First-principles data

PtRhCuAl3 (space group Pmm2) by PET-OMAD-S (machine-learned potential) => heat of formation -0.37 eV atom⁻¹
In3P2Sb (space group Imm2) by HSE06 (remark: doubtful: it includes the strain energy of another functional's geometry) => heat of formation -0.27 eV atom⁻¹